Computed values

| Crystal | Space group | Case | Theory | Remark | Result |
|---|---|---|---|---|---|
| Ga₅Al₂As₂Sb₅ | P1 | P_Sb (site 1 of 5), 1/10 substitution | GW (G0W0 from r2SCAN) | - | calculated largest spacing between adjacent energy levels near the Fermi level 0.977 eV; calculated HOMO-LUMO gap 0.977 eV |
| RuCu3Al8 | Pm-3m | neutral Al vacancy, 24-atom cell, from the pure elements | BEEF-vdW | doubtful: it includes the strain energy of another functional's geometry | energy of formation 1.89 eV |
| LaPd2Ga | R-3m | In substituting for Ga, 1 in 8 | BEEF-vdW | doubtful: it includes the strain energy of another functional's geometry | ΔE_sub 0.31 eV |
| Fe₃O₄ (ferroferric oxide) | I4₁/amd | Os_Fe (6-fold site), 1/12 substitution | BLYP | doubtful: it includes the strain energy of another functional's geometry | ΔE_sub 1.13 eV |
| RuIr₇ | Fm3̄m | Va_Ir⁰ (next to 12 Ir), Ir-rich case, periodic cell with 32 atoms | DFT (PBEsol) | - | energy of formation 2.05 eV |
| epsilon-HFeO₂ | - | (1 0 0)-oriented surface, thickness t = 8.3 Å | DFT-LDA | - | N(E) within ~0.2 eV of EF 0.853 states/eV per atom; spin polarisation in the vicinity of the Fermi level -40.78 %; largest atomic spin magnetic moment 3.533 μB |
| MoNi₇ | P6̄m2 | - | DFT (PBEsol) | - | N(E) within ~0.4 eV of EF 1.440 states/eV per atom |
| ZrSe₂Cl₂ | C2/m | - | rev-vdW-DF2 | doubtful | harmonic mean of the directional hole effective masses 0.974 mₑ |
| CsRbNa₂Se₂ | P4mm | Sr_Na, 1/8 substitution | DFT (PBEsol) | - | calculated largest spacing between adjacent energy levels near the Fermi level 1.840 eV; calculated HOMO-LUMO gap 0.000 eV |
| MgPb₃SnS₅ | R3m | (112̄0)-oriented surface, thickness t = 4.0 Å | SCAN | doubtful: it includes the strain energy of another functional's geometry | surface energy 0.20 J m⁻² |
| Cs₃RbCu₂P₂ | Pm | Va_Rb⁰, calculated in a cell of 32 atoms | HSE06 hybrid DFT | doubtful: the moment doesn't fit the electron count, so bands are partly filled on this k-mesh | calculated largest spacing between adjacent energy levels near the Fermi level 1.504 eV; calculated HOMO-LUMO gap 0.000 eV; net μ_spin per cell 0.750 μB; largest atomic spin magnetic moment 0.141 μB |
| trirutile nickel tantalate | - | (0 0 1)-oriented surface, thickness t = 4.5 Å | HSEsol | - | net magnetic moment μ 0.22 Bohr magnetons per atom |
| TiSiC₂ | P4̄m2 | - | HSE06 hybrid DFT | - | calculated largest spacing between adjacent energy levels near the Fermi level 1.642 eV; calculated HOMO-LUMO gap 1.642 eV |
| Ni₅Al | Pmmn | (0 1 0)-oriented surface, thickness t = 11.1 Å | DFT (PBEsol) | - | calculated Eg 0.00 eV |
| Zr2Ta3Ge4 | P21/c | (010) surface, 10.4 Å film | DFT (PBEsol) | - | work function 3.71 eV |
| HfSn2S2Se4 | - | neutral S vacancy in a sheet, 27-atom cell | SCAN+rVV10 | doubtful | IP 6.00 eV |